Task: estimate the rev-vdW-DF2 result for NH<sub>2</sub>(ads) on CO-precovered Ir(111) with a CO areal density of 7.8 × 10^14 cm⁻² (in-plane cell area 1.03 nm²) (remark: this method missed its lab check on clean surfaces; the layer rearranges into a higher form than its reference, and a lower one may exist).
Answer: formation energy with NH<sub>3</sub>(g) and H<sub>2</sub>(g) as reference states -0.15 eV and change in E<sub>ads</sub> with respect to the pristine surface (positive = less strongly bound) 0.35 eV

Task: estimate the binary-encounter-Bethe (BEB) theory on G0W0 levels//ωB97X-D3(BJ) result for gaseous GeMe2 (name: dimethylgermanium) (remark: not checked against measurements; a structure keeps a stray imaginary mode).
Answer: peak position of the electron-impact ionization cross section 62 eV

Task: estimate the r²SCAN+rVV10 result for a wurtzite-phase Ga<sub>0.67</sub>Sc<sub>0.33</sub>N (0001) layer between two grounded Rh-terminated RhAl (001) contacts (RhAl of CsCl structure type constrained to the film's in-plane cell, ordered alloy 8 cationic layers thick with minority cations along zigzag chains, one domain, sharp interfaces) (remark: not checked against measurements).
Answer: zero-field OOP polarization of the mid-film geometry (layered-hexagonal ref.) 112.8 μC cm⁻², electric flux density at the center of the film 111.2 μC cm⁻², through-thickness strain in the middle of the film relative to bulk strained to the same in-plane lattice -0.2 % and mean out-of-plane polar shift between the cation and anion sublattices in the bulk 0.58 angstrom

Task: estimate the r²SCAN+rVV10 result for polar Pca2₁ HfO<sub>2</sub> with cation-site fractions of 12.5% Sc and 6.25% Mo (stress-free, one Hf<sub>26</sub>Sc<sub>4</sub>Mo<sub>2</sub>O<sub>64</sub> SQS, homogeneous ferroelectric reversal, oxygen shifting across the cation planes via the Pbcm phase) (remark: this method missed its lab check; real films switch at far lower fields).
Answer: intrinsic coercive field from the maximum slope of the switching path, forward 18.4 MV/cm and E<sub>c</sub> (intrinsic, max. path slope, backward) 18.4 MV/cm

Task: estimate the PBEsol + Kubo-Greenwood result for F randomly substituted for N in NTi (space group Fm-3m, #225) (24% of N sites, equivalent to 12.0 per 100 total lattice sites, no thermal vibrations, isotropic average).
Answer: electrical resistivity in the T → 0 limit 110 μΩ·cm and residual resistivity per unit defect concentration 9.2 μΩ cm per % of sites

Task: estimate the r2SCAN meta-GGA result for an extra W atom in hydrogenated amorphous silicon carbide (SiC:H) with 42% H (charge +3, Fermi level at mid-gap, mean over cells' lowest sites) (remark: not checked against measurements; the glass is a bond-switching model; charge or spin leaves the guest in some cells).
Answer: formation energy in the W-rich limit (bulk W reference) 8.26 eV and solution energy with a gas-phase W atom as reference 0.34 eV

Task: estimate the RPBE result for a single Hf atom adsorbed on clean TiC(100) (remark: the same calculation in r2SCAN+rVV10 missed its lab check on metal adatoms).
Answer: adsorption energy relative to the free atom (negative = bound) -4.052 eV

Task: estimate the HISS result for the P–vacancy pair (E center) in Ge (overall spin moment 1 μB when the defect charge is -2, 0 μB when it is -3) (remark: such barriers missed their lab check, and real ones can be far lower).
Answer: classical electron capture barrier at charge -2 from the configuration coordinate diagram 0.02 eV and Marcus barrier for electron capture in charge state -2 0.03 eV